crystal  symmetry  case  functional  remark  result
lithium–argon neutral-atom pair in isolation  -  lowest state found, E_int/Vnn, with Vnn the nuclear repulsion energy  scalar-relativistic r2SCAN  not checked against measurements  screening function at r = 2 Å 0.00138; screening function at r = 2.2 Å 0.000842; screening function at r = 2.4 Å 0.000591; screening function at r = 2.6 Å 0.000457; screening function at r = 2.8 Å 0.000362; screening function at r = 3 Å 0.000278
splitting of CHCHCHCC* into CHCHCH* + C2* on the mixed nickel/silicon-terminated NiSi(111) surface  -  -  r2SCAN+rVV10//rev-vdW-DF2  the same calculation in rev-vdW-DF2 missed its lab check  forward barrier Ea,fwd, referenced to the adsorbed reactant 1.47 eV
scandium–titanium neutral-atom pair in isolation  -  lowest potential curve found, separated-atom asymptote set to zero  scalar-relativistic MP2  not checked against measurements; less sure, as one determinant describes the pair poorly  pair interaction energy at an interatomic distance of 2 Å 0.939 eV
isolated slab with 5 metal-atom layers built from bulk ferroelectric Pca21 ZrO2 in the (111) orientation  -  polar axis [001], adsorbed species: OH⁻ (positive face) and H⁺ (negative face), 1 each per 46 Å²  one-shot HSE06 on r2SCAN+rVV10 orbitals and geometries  not checked against measurements; sensitive to the arrangement of H; the k-mesh can miss a band edge  electron affinity χ of the positively poled surface, referenced to the bulk conduction band minimum 1.99 eV; χ (bulk CBM, P⁻ surface) 1.61 eV
Cl substituting for Si at the coincidence interface of B20 CoSi(001) with Ti(0001)  -  substituting on the most compressed Si site, one solute atom per 1.15 nm², matched at 6:15 surface cells, rotated by 0°, Ti strained by 3.4% and -0.5%  r2SCAN  not checked against measurements; an idealized interface, with no sites tried inside the Ti; the partner has distorted; a lower structure may exist; a lower, rearranged form isn't counted; the host has moments that may be an artifact; the interface was relaxed in a higher electronic state  solute segregation energy, referenced to a substitutional site in bulk CoSi (negative values favour segregation) -0.26 eV
cubic MgO  Fm-3m, #225  interstitial Ag (Ag_{i})  DD-RSH-CAM  a lower state may be missing; less sure for a partly filled d or f shell; the carriers may be the host's own; a charge may not be stable; the host's gap may be too wide; this method missed its lab check  (3+/2+) thermodynamic transition level above the valence band edge 1.36 eV; (3+/2+) thermodynamic transition level below the conduction band edge 7.17 eV
wurtzite GaN  P63mc  B on Ga's site next to interstitial N, charge +2, spin 1/2, about Cs symmetry, nucleus: N with 1 B at 1.46 Å and 3 Ga at 1.94 to 2.07 Å, 2.41 Å from the atom with the most spin  PBEsol on HSE06 geometries  -  a_iso(¹⁴N) 6.23 MHz; b(¹⁴N) in A∥ = a + 2b 1.36 MHz; ¹⁴N quadrupole coupling constant e²qQ/h -1.15 MHz; spin density integrated over the atom's Voronoi cell 0.024 electrons
amorphous In-Ga-Zn oxide (In:Ga:Zn = 1:3:2)  -  In atom (bonded to 6 O; 3.71 Å from the defect) at an O vacancy (charge 0; the missing O was bonded to 1 In and 3 Ga; nearest metals Ga at 1.4 Å, Ga at 1.5 Å, Ga at 2.4 Å, In at 2.4 Å and Ga at 3.2 Å)  LAK on r2SCAN geometries  such values missed their lab check, which had only other elements; a learned potential made the glass  C_Q(¹¹⁵In) 180 MHz